Calculated properties

Q: What does r²SCAN+D3(BJ) give for TiPtS2Se2 [P-3m1]?
A: The min. optical phonon freq. at Γ (imag. as negative) is 33.05 cm^-1.

Q: What does r²SCAN give for Cs2AuAlH6 [Cm] (fixed Cs2AuGaH6 cell)?
A: The min. optical phonon freq. at Γ (imag. as negative) is 35.75 cm^-1.

Task: estimate the PET-OMat-S (machine-learned potential) result for Cd2SnTe2Se2 [P2] (at p = 6 GPa).
Answer: min. optical phonon freq. at Γ (imag. as negative) 31.60 cm^-1

Q: What does r²SCAN give for BaAlGaB2O7 [R3] (+2.4% uniaxial strain along [11-20], other dimensions held)?
A: The min. optical phonon freq. at Γ (imag. as negative) is 42.72 cm^-1, the mean electronic dielectric constant ε_∞ is 2.470 and the n_avg (long-wavelength limit, mean over directions) is 1.572.

Task: estimate the BEEF-vdW result for NaAgTe [P4/nmm].
Answer: min. optical phonon freq. at Γ (imag. as negative) 33.72 cm^-1

Q: What does PET-OMAD-S (machine-learned potential) give for α-cristobalite SiO2 [P4_32_12]?
A: The min. optical phonon freq. at Γ (imag. as negative) is 34.01 cm^-1.

Task: estimate the r²SCAN result for ScLiSTe [R-3m].
Answer: min. optical phonon freq. at Γ (imag. as negative) 64.31 cm^-1, mean electronic dielectric constant ε_∞ 7.514 and n_avg (long-wavelength limit, mean over directions) 2.741

Q: What does r²SCAN+D3(BJ) give for ScSeF [C2/m]?
A: The min. optical phonon freq. at Γ (imag. as negative) is 89.97 cm^-1.

Task: estimate the PET-OMat-S (machine-learned potential) result for Rb2CsKAg4Se4 [C2/m] (fixed Rb2CsKAg4Te4 cell).
Answer: min. optical phonon freq. at Γ (imag. as negative) 26.03 cm^-1

Q: What does r²SCAN give for V2MoCu [Fm-3m]?
A: The min. optical phonon freq. at Γ (imag. as negative) is 185.9 cm^-1, the electron-phonon coupling constant λ is 0.740 and the conduction-electron mean free path at 300 K is 1.614 nm.

Task: estimate the GGA-PBEsol result for TaNb2Al [P4/mmm].
Answer: min. optical phonon freq. at Γ (imag. as negative) 153.8 cm^-1, phonon contribution to the basal-plane electrical resistivity at 300 K 28.93 micro-ohm cm, phonon resistivity ρ_ph parallel to c at T = 300 K 26.33 micro-ohm cm, electron-phonon coupling constant λ 0.439 and conduction-electron mean free path at 300 K 5.161 nm

Task: estimate the MACE-MPA-0 (machine-learned potential) result for LaCu2Sn3 [P6/mmm].
Answer: min. optical phonon freq. at Γ (imag. as negative) -47.23 cm^-1

Q: What does GGA-PBEsol give for beta-Y2Si2O7 [C2/m] (-2% biaxial strain in the (001) plane)?
A: The min. optical phonon freq. at Γ (imag. as negative) is 114.6 cm^-1, the mean electronic dielectric constant ε_∞ is 3.289 and the n_avg (long-wavelength limit, mean over directions) is 1.813.
Experimentally, unstrained Y2Si2O7 (phase not stated) has a refractive index of 1.738 (at 589 nm, middle principal value).

Task: estimate the PET-MAD-S 1.6+D3(BJ) (machine-learned potential) result for ordered Zn0.25Hg0.75Se [I-42m].
Answer: min. optical phonon freq. at Γ (imag. as negative) 20.42 cm^-1

Q: What does GGA-PBEsol give for In2AlGaP2Sb2 [Cm] (-1.6% biaxial strain in the (010) plane)?
A: The min. optical phonon freq. at Γ (imag. as negative) is 36.54 cm^-1.

Task: estimate the r²SCAN result for V5Ru [Cmmm].
Answer: min. optical phonon freq. at Γ (imag. as negative) 211.9 cm^-1

Q: What does r²SCAN give for half-Heusler TiIrSb (at p = 2 GPa)?
A: The min. optical phonon freq. at Γ (imag. as negative) is 196.3 cm^-1.

Q: What does PET-OMat-S (machine-learned potential) give for Ag5Sn [P-62m] (biaxially strained by +2% in the (0001) plane)?
A: The min. optical phonon freq. at Γ (imag. as negative) is 46.45 cm^-1.

Q: What does HSE give for CuAlSnSe4 [I-4]?
A: The min. optical phonon freq. at Γ (imag. as negative) is 64.89 cm^-1.

Q: What does PET-MAD-S 1.6+D3(BJ) (machine-learned potential) give for AgCu2PSe4 [I-42m]?
A: The min. optical phonon freq. at Γ (imag. as negative) is 22.98 cm^-1.

Q: What does SevenNet-l3i5 (machine-learned potential) give for Sc2TaPt3 [Immm]?
A: The min. optical phonon freq. at Γ (imag. as negative) is 12.90 cm^-1.

Task: estimate the PET-OMat-S (machine-learned potential) result for BaCd2S3 [Immm] (fixed BaSr2S3 cell).
Answer: min. optical phonon freq. at Γ (imag. as negative) -155.3 cm^-1

Task: estimate the r²SCAN result for ScSF [Pnma].
Answer: min. optical phonon freq. at Γ (imag. as negative) 90.84 cm^-1, mean κ_lat (T = 300 K) 5.730 W/mK and average lattice thermal conductivity of the isotopically pure crystal at 300 K 5.739 W/mK

Task: estimate the r²SCAN result for NiSnO3 [R-3] (uniaxial strain ε = -2.25% along [11-20]).
Answer: min. optical phonon freq. at Γ (imag. as negative) 148.0 cm^-1

Task: estimate the MACE-MPA-0 (machine-learned potential) result for LaGaZn [C2/m].
Answer: min. optical phonon freq. at Γ (imag. as negative) 51.48 cm^-1

Q: What does DFT-LDA give for SbTe3 [P4/mmm]?
A: The min. optical phonon freq. at Γ (imag. as negative) is 40.59 cm^-1.

Task: estimate the HISS result for SrTi2C2 [I4/mmm] (fixed SrMn2C2 cell).
Answer: min. optical phonon freq. at Γ (imag. as negative) 100.5 cm^-1

Task: estimate the HSE result for Sr2CdPSb [Cmc21].
Answer: min. optical phonon freq. at Γ (imag. as negative) 51.34 cm^-1

Task: estimate the r²SCAN result for Sr4CdHgAs4 [Cm] (+1% (001) biaxial strain, out-of-plane dimension fixed).
Answer: min. optical phonon freq. at Γ (imag. as negative) 44.12 cm^-1

Q: What does GFN1-xTB (tight binding) give for GeSiC [Imm2] (uniaxial strain ε = +3% along [100])?
A: The min. optical phonon freq. at Γ (imag. as negative) is 100.6 cm^-1.

Q: What does r²SCAN give for ordered HgSe0.5Te0.5 [R3m] (+4.5% (11-20) biaxial strain, out-of-plane dimension fixed)?
A: The min. optical phonon freq. at Γ (imag. as negative) is 17.61 cm^-1.

Q: What does SevenNet-l3i5+D3(BJ) (machine-learned potential) give for In6NP4As [R3] (biaxially strained by -2% in the (0001) plane)?
A: The min. optical phonon freq. at Γ (imag. as negative) is 54.56 cm^-1.